Computed values

CH3CH2I* → CH2CH2I* + H* step on the (0001) facet of Ru precovered with 1.3 DMPD per nm², 1.59 nm² cell, dmpd: 2,4-dimethylpentadienyl
functional: optB88-vdW//rev-vdW-DF2
remark: the same calculation in rev-vdW-DF2 missed its lab check on clean surfaces' barriers; any barrier to entering the layer is left out; the saddle is mainly another motion than the bond's breaking; a reactant or product has no intact minimum; further bonds break past the saddle
energy of the transition state relative to the gas-phase reactant: -1.10 eV

SiH3Cl(ads) → SiH2Cl(ads) + H(ads) on Si-terminated CoSi2(111), iPr-amd-precovered at 1.3 nm⁻², 1.49 nm² cell, iPr-amd: N,N'-diisopropylacetamidinate
functional: optB88-vdW//rev-vdW-DF2
remark: the same calculation in rev-vdW-DF2 missed its lab check on clean surfaces' barriers; any barrier to entering the layer is left out; DFT didn't follow the whole path
energy of the transition state relative to the gas-phase reactant: 0.25 eV

dissociation of adsorbed O2 into 2 O adatoms on Ir(111) with CO preadsorbed at 7.8 nm⁻², slab area 1.03 × 10⁻¹⁴ cm² per cell
functional: rev-vdW-DF2
remark: this method missed its lab check on clean surfaces' barriers; any barrier to entering the layer is left out
energy of the transition state relative to the gas-phase reactant: -1.16 eV

reaction N2H4* → 2 NH2* on Rh(111) precovered with 2.5 Me-amd per nm², 1.57 nm² cell, Me-amd: N,N'-dimethylacetamidinate
functional: optB88-vdW//rev-vdW-DF2
remark: the same calculation in rev-vdW-DF2 missed its lab check on clean surfaces' barriers; any barrier to entering the layer is left out
energy of the transition state relative to the gas-phase reactant: -0.79 eV

formation of HCO* and OH* from HCOOH* on molybdenum (321) precovered with N(CH3)2 at an areal density of 3.6 × 10¹⁴ cm⁻², slab area 1.11 × 10⁻¹⁴ cm² per cell
functional: rev-vdW-DF2
remark: this method missed its lab check on clean surfaces' barriers; any barrier to entering the layer is left out; only an estimate, as no saddle converged
energy of the transition state relative to the gas-phase reactant: -1.35 eV

the reaction Si2Cl6* → SiCl2SiCl3* + Cl* on Si/Ti-terminated C54-TiSi2(131) (axes a < b < c)
functional: RPBE//rev-vdW-DF2
remark: the saddle is mainly another motion than the bond's breaking
energy of the transition state relative to the gas-phase reactant: 0.49 eV

reaction Sc(MeCp)3* → Sc(cyclo[C(CH2)CHCHCHCH])(MeCp)2* + H* on Al/Sc-terminated Al3Sc(111) precovered with 6.9 CH3 per nm², slab area 2.03 × 10⁻¹⁴ cm² per cell
functional: RPBE//rev-vdW-DF2
remark: the surface itself rearranges; the layer rearranges into a higher form than its reference, and a lower one may exist
energy of the transition state relative to the gas-phase reactant: 2.90 eV

decomposition of SiHCl3* into SiHCl2* and Cl* over Ni/Si-terminated NiSi(010) (lattice constants ordered b < a < c)
functional: RPBE//rev-vdW-DF2
energy of the transition state relative to the gas-phase reactant: 0.40 eV